Computed values

We ran r2SCAN meta-GGA on Rb2BePo2 (Ibam) and found that its bandgap (r2SCAN, SOC not included) is 2.09 eV.

We ran r²SCAN+rVV10 on barium silver selenide (BaAg5Se4) (No. 71) and found that its ε′(633 nm) is 5.7 and its imaginary part of the dielectric function at 633 nm is 2.4.

When Yb3Ag2 intermetallic (No. 127) is calculated with r2SCAN meta-GGA, the imaginary part of the interband dielectric function at 0.5 eV is 85, the imaginary part of the interband dielectric function at 0.75 eV is 61, the imaginary part of the interband dielectric function at 1 eV is 48, the imaginary part of the interband dielectric function at 1.25 eV is 36, the imaginary part of the interband dielectric function at 1.5 eV is 27 and the imaginary part of the interband dielectric function at 2 eV is 13.

We ran r2SCAN meta-GGA on HfRh4Zn2In (P4/mmm) and found that its unscreened free-electron (Drude) plasma energy is 3.72 eV, its unscreened plasma energy (minimum over polarisation directions) is 3.66 eV, its energy of the lowest plasmon mode is 13.62 eV, its solar absorptance α_s (opaque) is 47 %, its visible transmittance T_vis at a film thickness of 10 nm is 22 % and its spectral width of the indefinite-permittivity range is 0.00 eV.

When HfRhIrCu intermetallic (No. 47) is calculated with r2SCAN meta-GGA, the cell volume per atom is 15 Å3/atom.

When K3O6PrSb2 (No. 164) is calculated with HSE06 hybrid DFT (remark: 4f levels left out), the calculated band gap is 4.0 eV.

We ran r²SCAN+U on MgNiO9P2Sn (No. 62) and found that its valence-band effective DOS at 300 K is 1.7e+20 cm^-3, its energy offset ΔE to the next same-spin valence band is 0.00 eV and its energy offset to the valence-band maximum of the other spin channel is 0.64 eV.

We ran r2SCAN meta-GGA on MnZn2 (I41/amd) and found that its EFG V_zz (Mn) is 1.39 ×10²¹ V/m², its asymmetry parameter of the electric field gradient at Mn is 0.16, its absolute value of the nuclear quadrupole coupling constant of manganese is 11.1 MHz and its maximum manganese nuclear quadrupole resonance (NQR) frequency is 3.32 MHz.

We ran r2SCAN meta-GGA on Y2MgPd4Ga3 intermetallic (No. 115) and found that its unscreened free-electron (Drude) plasma energy is 4.52 eV, its unscreened plasma energy (minimum over polarisation directions) is 4.23 eV, its energy of the lowest plasmon mode is 12.92 eV, its negative of the ratio of the real to the imaginary part of the permittivity at 633 nm is 0.94, its solar absorptance α_s (opaque) is 33 % and its visible transmittance T_vis at a film thickness of 10 nm is 44 %.

When nickel platinum tin oxide (NiPtSnO6) (No. 102) is calculated with r²SCAN+U, the Ni 3d PDOS at E_F (states/eV/Ni atom) is 0.28, the Pt 5d PDOS at E_F (states/eV/Pt atom) is 0.24, the Sn 5s PDOS at E_F (states/eV/Sn atom) is 0.007, the Sn 5p PDOS at E_F (states/eV/Sn atom) is 0.013 and the O 2p PDOS at E_F (states/eV/O atom) is 0.18.

We ran r2SCAN meta-GGA on ZrPtAl intermetallic (No. 190) and found that its Zr 4d electron count per atom (filled states) is 3.0, its centroid of the occupied Zr 4d PDOS (E_F = 0) is -2.63 eV, its Pt 5d electron count per atom (filled states) is 8.9, its centroid of the occupied Pt 5d PDOS (E_F = 0) is -4.24 eV, its Al 3p electron count per atom (filled states) is 2.4 and its centroid of the occupied Al 3p PDOS (E_F = 0) is -3.17 eV.

We ran r2SCAN meta-GGA on RhPdZnIn intermetallic (No. 47) and found that its modulus of elasticity in shear is 64.8 GPa, its modulus of elasticity in tension is 172 GPa, its Poisson ratio is 0.33, its crystal density is 10.6 g/cm^3, its bulk modulus is 164 GPa and its elastic anisotropy index Aᵁ is 1.1.

We ran r2SCAN meta-GGA on iron cobalt germanide (FeCo6Ge3) (No. 11) and found that its μ_Fe is 3.14 μ_B.

When magnesium cobalt germanide (MgCo2Ge2) (No. 139) is calculated with r2SCAN meta-GGA (remark: metallic, and in good metals electrons carry most of the heat), the Pugh's ductility index (B/G) is 3.06, the longitudinal speed of sound is 5.31 km s⁻¹, the transverse sound velocity is 2.53 km s⁻¹, the mean acoustic wave velocity is 2.85 km s⁻¹, the θ_D is 346 K and the amorphous limit of the lattice thermal conductivity is 0.96 W/mK.

We ran r²SCAN shifted to the HSE06 gap on alpha-Li3Sb and found that its RI (long-wavelength limit) is 2.73, its optical permittivity ε_opt is 7.45, its real part of the complex refractive index at 589 nm is 3.18, its long-wavelength birefringence is 0.017, its birefringence at a wavelength of 589 nm is 0.009 and its energy at which direct absorption first reaches 1 per micrometre is 2.43 eV.

We ran r2SCAN meta-GGA on Hf3Co8Ga (R3m) and found that its 11 component of the elastic stiffness tensor in Voigt notation is 270 GPa, its 12 component of the elastic stiffness tensor in Voigt notation is 144 GPa, its 13 component of the elastic stiffness tensor in Voigt notation is 119 GPa, its 33 component of the elastic stiffness tensor in Voigt notation is 293 GPa, its 44 component of the elastic stiffness tensor in Voigt notation is 48.0 GPa and its 14 component of the elastic stiffness tensor in Voigt notation is -19.9 GPa.